Calculated properties

According to r2SCAN+rVV10, cubic palladium (111) with a rhombohedral PdCoO₂ (01-15) overlayer has a work per unit area to separate the interface into two free surfaces of 2.59 J/m^2, a minimum atom–atom distance between film and substrate of 2.26 angstrom and a Φ(PdCoO₂) − Φ(Pd) of -1.06 eV. According to r2SCAN+rVV10, strontium (111) on Ti-terminated 211 MAX-type Ti₂AlN (0001) has a reversible work per unit area to separate the interface into two free surfaces of 2.21 J/m^2, a Young contact angle θY of 0 ° and a metal–substrate distance of 2.99 angstrom. According to r2SCAN+rVV10, rhombohedral Bi₄Se₃ (0001) with a cubic AuZn (111) overlayer has a work per unit area to separate the interface into two free surfaces of 0.989 J/m^2, a minimum atom–atom distance between film and substrate of 2.80 angstrom and a Φ(AuZn) − Φ(Bi₄Se₃) of 0.242 eV. At the r2SCAN+rVV10 with HSE06 band edges level, tetragonal copper indium diselenide (103) covered by orthorhombic iron diarsenide (010) shows a valence band lineup (FeAs₂ measured from CuInSe₂) of -0.263 eV and a conduction band lineup (FeAs₂ measured from CuInSe₂) of 0.319 eV. According to r2SCAN+rVV10, cubic KHgF₃ (100) with a cubic barium zirconate (100) overlayer has a work per unit area to separate the interface into two free surfaces of 1.73 J/m^2, a minimum atom–atom distance between film and substrate of 2.05 angstrom and an interface dipole Δ of -0.255 eV. At the r2SCAN+rVV10 with HSE06 band edges level, an orthorhombic Cu₂SnTe₃ (010)/cubic calcium pyrotantalate (110) stack (remark: this method failed a lab check: a barrier's change between two metals on one substrate) shows an n-type SBH of 1.80 eV and a p-type SBH of 1.91 eV. At the r2SCAN+rVV10 level, tetragonal Cu₂ZnSiTe₄ (103) with a hexagonal Zr₂InN (0001) overlayer shows a minimum atom–atom distance between film and substrate of 2.65 angstrom and an interface dipole Δ of 0.00553 eV. According to r2SCAN+rVV10, P63/mmc WSe2(0001) on P-3m1 MgAl2C2(10-11), fit 3 has a work per unit area to separate the interface into two free surfaces of 0.437 J/m^2, a minimum atom–atom distance between film and substrate of 2.81 angstrom and an interface dipole Δ of 0.207 eV.